DFT results

* Tl<sub>4</sub>SnTe<sub>3</sub> (#140): r2SCAN+rVV10 density 8.63 g/cm³, energy above competing phases 0 meV/atom, cohesive energy 2.88 eV/atom [measured: density = 8.53 g/cm³ (tetragonal, directly measured)]
* Zr5Si3B (P63/mcm): r2SCAN net moment 0.0 μB per atom
* ordered Cd<sub>0.5</sub>Zn<sub>0.5</sub>As<sub>2</sub> (100) surface (#14): r2SCAN ionization potential 4.4 eV
* CaGeTe<sub>2</sub> (#6): r2SCAN+rVV10 net moment 0.0 μB per atom
* YZr<sub>3</sub>S<sub>6</sub> (#12): r2SCAN+rVV10 bulk modulus 72 GPa
* beryllium diphosphide (#141): r2SCAN+rVV10 volume 16 Å³ per atom
* Ag<sub>2</sub>MgSiSe<sub>4</sub> (#82), donors: 10, acceptors: 10, bias: 0.3: HSE06 with spin-orbit coupling calculated excess of its least direct gap over that gap 0.05 eV, density-of-states mass of the n side's electrons 0.21 mₑ
* MgGa<sub>4</sub>Al<sub>3</sub> (#123): r2SCAN energy of formation 0.0 eV per atom
* Bi<sub>2</sub>Po<sub>5</sub> (#166): r2SCAN+D4 spin polarisation of the current, negative for the minority spin 0.00 %, root-mean-square Fermi velocity 10.84 10⁵ m/s, plasma frequency along a 7.30 eV, plasma frequency along b 7.30 eV, plasma frequency along c 6.06 eV, lowest plasma frequency of any direction 6.06 eV
* LiTaW<sub>2</sub>ON<sub>4</sub> (#188): r2SCAN density 11.03 g/cm³, energy above competing phases -33 meV/atom, cohesive energy 6.54 eV/atom
* SrBiFeTiO6 (R3), (10-14) surface: r2SCAN+U surface energy 1.1 J/m²
* Rb2KBa2W2O8(AsO4) (P-1): r2SCAN0 volume 20 Å³ per atom
* Mg<sub>4</sub>Pd<sub>3</sub>CuGeSb<sub>3</sub> (#160): r2SCAN+rVV10 net moment 0.0 μB per atom
* YIn<sub>11</sub>N<sub>12</sub> (010) surface (#8): r2SCAN+rVV10 surface energy 1.7 J/m²
* ThCr2Si2-type SrPd<sub>2</sub>Sb<sub>2</sub>: PBEsol, harmonic lowest optical phonon at Γ (negative if imaginary) by PBEsol -42 cm⁻¹, highest phonon at Γ without the LO shift by PBEsol 180 cm⁻¹, lowest phonon among the waves that double the cell (negative if imaginary) by PBEsol -37 cm⁻¹, most imaginary phonon (negative, or 0 if there is none) by PBEsol -42 cm⁻¹, top of the phonon spectrum by PBEsol 188 cm⁻¹
* lithium niobate (#33): r2SCAN net moment 0.0 μB per atom
* V<sub>2</sub>BeSi<sub>3</sub> (111) surface (#20): r2SCAN surface energy 2.1 J/m²
* tungsten tetraboride (#194): r2SCAN energy of formation -0.2 eV per atom
* Bi<sub>3</sub>Fe<sub>2</sub>GaO<sub>9</sub> (#9): r2SCAN+U bulk modulus 112 GPa
* TaAs (P-6m2): r2SCAN, for the best-conducting or the mean polarisation (remark: above a zero of ε1 at 0.34 eV that is too damped to count) energy of the lowest plasmon for the best-conducting or the mean polarisation 21.17 eV
* LiCaAg<sub>2</sub>SnBi (#115): r2SCAN, from the optical spectrum plasma energy of the free electrons 4.09 eV
* monoclinic AlNbO4 (C2/m): Meep, on r2SCAN with the gap of HSE06 wire-grid extinction ratio at 193 nm 34.6 dB, wire-grid transmittance at 193 nm 19 %
* CoGa<sub>4</sub> (#166): phonons alone in r2SCAN, at 300 K mean free path of electrons at 300 K in r2SCAN, with any correction for spin-orbit coupling 10.6 nm, phonon-limited resistivity at 300 K in r2SCAN, with any correction for spin-orbit coupling 11.02 μΩ cm
* BaAg (P63/mmc): r2SCAN+rVV10 net moment 0.0 μB per atom